Formula	Space group	Method	Bulk modulus [GPa]
SeTe$_{7}$Zn$_{8}$	Fmm2, No. 42	MACE-MPA-0 (machine-learned potential)	46